Formula; Symmetry; Functional; Result
Sc8Fe2Pd; C2/m; r2SCAN; density of states at the Fermi level 0.68 per eV per atom
Zr2Rh5Ga; Pbam; r2SCAN; "electron occupation of the 4d subshell per zirconium atom 2.9; band center ε_4d − E_F of occupied Zr states -3.03 eV; electron occupation of the 4d subshell per rhodium atom 8.3; band center ε_4d − E_F of occupied Rh states -2.57 eV; electron occupation of the 4s subshell per gallium atom 1.1; band center ε_4s − E_F of occupied Ga states -7.28 eV"